Calculated properties

Crystal, Case, Functional, Remark, Clamped-ion elastic constant C33 [GPa]
ZrO2 (polar orthorhombic Pca2₁) doped with Eu on 12.5% of the cation sublattice and charge-balanced by vacancies on 3.12% of O sites, "unstressed, one Zr28Eu4O62 special quasi-random structure, single-domain, long axis labelled 1, positive 3 along the polarization relative to the fluorite parent phase", r2SCAN+rVV10, a more distorted form of the stress-free polar phase is lower, 411